First-principles data

gaseous GeCl2(OH)2, name: dichlorodihydroxygermane / binary-encounter-Bethe (BEB) theory on G0W0 levels//ωB97X-D3(BJ) (remark: not checked against measurements) / electron-impact ionization rate coefficient (Maxwellian electrons, kT = 2 eV) 1.5e-16 m³/s / electron-impact ionization rate coefficient (Maxwellian electrons, kT = 3 eV) 1.7e-15 m³/s / electron-impact ionization rate coefficient (Maxwellian electrons, kT = 5 eV) 1.3e-14 m³/s / electron-impact ionization rate coefficient (Maxwellian electrons, kT = 10 eV) 8e-14 m³/s
amorphous 2:3:1 indium-gallium-zinc oxide, O atom (of a hydroxyl; neighbours Zn at 2.05 Å (which has 4 O), In at 2.16 Å (4 O); H at 0.968 Å; 0.97 Å from the defect) at interstitial H (charge -1; as a hydroxyl; nearest metals Zn at 2.4 Å, Zn at 2.5 Å, In at 2.6 Å, Ga at 2.9 Å and Ga at 3.3 Å) / r2SCAN ΔSCF (remark: a learned potential made the glass; metals trap two of the electrons, and in HSE06 such forms are almost never as stable as charge +1; includes a lasting rearrangement of the glass; without the cell's charged background, about 0.2 eV higher per unit of positive charge) / core-level O 1s binding-energy shift (relative to its element's mean in the defect-free film) 0.52 eV
amorphous Ga-Zn oxide (Ga:Zn = 1:2), O atom (bonded to 1 Ga and 3 Zn; 3.99 Å from the defect) at an O vacancy holding one H (charge +1; as H on metal; the missing O was bonded to 1 Ga and 3 Zn; nearest metals Ga at 1.8 Å, Zn at 2.3 Å, Zn at 2.4 Å, Zn at 2.5 Å and Zn at 3.6 Å) / r²SCAN (remark: such values missed their lab check; a learned potential made the glass; the sign means little, as η is near 1) / quadrupole coupling C_Q of ¹⁷O -3.34 MHz / field-gradient asymmetry η 0.96
beta-silicon nitride, O interstitial neighboring Hf on the Si site, charge -1, spin 1/2, about C1 symmetry, nucleus: N with 2 Si at 1.68 to 1.69 Å and 1 Hf at 2.02 Å, 2.63 Å from the atom with the most spin / PBEsol on HSE06 geometries (remark: this charge is never the stable one) / isotropic ¹⁴N hyperfine coupling a 0.81 MHz / axial ¹⁴N hyperfine coupling b (A∥ = a + 2b) 0.86 MHz / quadrupole coupling eQVzz/h of ¹⁴N 1.61 MHz / net spin on the atom (in its Voronoi cell) 0.012 electrons